PBEsol predicts that Sr2SnPbO6 (space group No. 123) has a ΔHf of -2.0 eV per atom.
r2SCAN gives ScBiO4 (space group No. 82) a ΔHf of -1.7 eV per atom.
PET-OMat-S (machine-learned potential) predicts that GeSc2S2Te2 (space group No. 44) has a ΔHf of -1.0 eV per atom.
SevenNet-l3i5 (machine-learned potential) gives ordered In0.5Ga0.5Te (space group No. 23) a ΔHf of -0.3 eV per atom.
MACE-MPA-0 (machine-learned potential) predicts that SrCaNb2O6 (space group No. 123) has a ΔHf of -2.9 eV per atom.
PBE+D3(BJ) gives W2SnS6 (space group No. 156) a ΔHf of -0.6 eV per atom.
PBE predicts that LuAlO3 (space group I4/mcm) (remark: doubtful: it includes the strain energy of another functional's geometry) has a ΔHf of -3.1 eV per atom.
PBEsol predicts that Hg2Ge2N3Cl3 (space group No. 146) has a ΔHf of 0.0 eV per atom.
PET-OMAD-S (machine-learned potential) gives Ge2Sb2Te5 (space group No. 160) (remark: doubtful: it includes the strain energy of another functional's geometry) a ΔHf of -0.1 eV per atom. When Ge2Sb2Te5 (layered tetradymite-like, P-3m1) is measured, the formation enthalpy is -96.16 kJ/mol (298 K, silver-saturated, extrapolated from 455-505 K, EMF of galvanic cells).
rev-vdW-DF2 gives ordered Cd0.5Zn0.5O (space group No. 123) a ΔHf of -1.1 eV per atom.
PBE predicts that Sn3Al (space group No. 123) (remark: doubtful: the cell's symmetry or starting geometry may have kept it from a lower structure) has a ΔHf of 0.1 eV per atom.
revPBE+D3(BJ) gives CdTe (space group No. 194) a ΔHf of -0.2 eV per atom. When CdTe (zincblende, F-43m) is measured, the formation enthalpy is -100 kJ/mol.
AM05 gives CoZnSi2As2 (space group R3m) (remark: doubtful: it includes the strain energy of another functional's geometry) a ΔHf of 0.0 eV per atom.
LAK gives ZrPb4Ge5 (space group No. 82) a ΔHf of 0.2 eV per atom.
PBE+U predicts that Fe4O3F5 (space group No. 63) has a ΔHf of -2.2 eV per atom.
PBE gives Cd4S2SeTe (space group No. 65) a ΔHf of -0.4 eV per atom.
optB88-vdW gives NbBiCl (space group No. 156) a ΔHf of -0.5 eV per atom.
PBE predicts that ordered Mg0.75Zn0.25O (space group No. 221) (remark: doubtful: it includes the strain energy of another functional's geometry) has a ΔHf of -2.3 eV per atom.
PBEsol gives WHfCN (space group No. 123) a ΔHf of -0.7 eV per atom.
PET-OMAD-S (machine-learned potential) gives AgTaN2 (space group No. 166) a ΔHf of -0.4 eV per atom.
PET-OMat-S (machine-learned potential) gives Ge2BiGaTe5 (space group No. 156) (remark: doubtful: it includes the strain energy of another functional's geometry) a ΔHf of -0.1 eV per atom.
PBEsol predicts that ZrWO4 (space group Pc) (remark: doubtful: it includes the strain energy of another functional's geometry) has a ΔHf of -2.6 eV per atom.
LDA predicts that In3Al3N5P (space group P3m1) (remark: doubtful: it includes the strain energy of another functional's geometry) has a ΔHf of -0.8 eV per atom.
PBE+U gives Ba2NiSbO6 (space group No. 225) a ΔHf of -2.3 eV per atom.